First-principles data

Calculations on fcc Ir(111) with 12.7 × 10¹⁴ O atoms/cm², randomly deposited and annealed (mean value from 2 model surfaces, 102 Å² per periodic surface cell) with r2SCAN (remark: some of the deposited atoms didn't stay) yield a mean length of the Ir–O bonds joining the added atoms to the substrate of 2.00 angstrom.